Calculated properties

crystal, symmetry, functional, result
PbSiP, P-3m1, optB86b-vdW, mean atomic volume 23.9 Å^3/atom
TlAcSe2, R-3m, r2SCAN, magnetization M 0.00 μ_B/atom
Na3TlF6, R3, r2SCAN, total (electronic + ionic) dielectric constant 5.2
HgCd2Br6, C2/m, HSE06, computed direct gap Eg^dir 3.40 eV
Na2Zr(O2)3, P31m, r2SCAN, magnetization M 0.00 μ_B/atom
Pd3HgTlSe2, R-3m, r2SCAN, mean atomic volume 20.6 Å^3/atom
mercury indium selenide, P-4m2, HSE06+D3, ΔEf -0.43 eV per atom
K2Ba13S14, I4/m, r2SCAN, computed direct gap Eg^dir 2.33 eV